Calculated properties

HSE06-D3(BJ) gives the band of the Si-O stretch of OH bonded to Si (mixed with the motion of the slab's own bonds; one mode per cell) at the reacting site after the step O-HfBr3* + H2S → O-HfBr2(SH)* + HBr (earlier: HfBr4 binds at O-H and loses Br as HBr) on SiO₂(101) (α-cristobalite, 4.9 single silanols/nm²) (1.6 nm² per periodic cell) (remark: the product may have lower forms) a mean length of the stretching bonds of 1.610 Å.